Simulation summary

GeSb2Te4 [R3m] | HSE | calculated largest gap near E$_{F}$ 0.422 eV | calculated energy gap between occupied and unoccupied states 0.422 eV
MgRb$_{2}$CsBr$_{5}$ [Immm], neutral Br-site vacancy (next to 2 Mg), 36-atom cell | GGA-PBEsol | calculated largest gap near E$_{F}$ 2.917 eV | calculated energy gap between occupied and unoccupied states 0.270 eV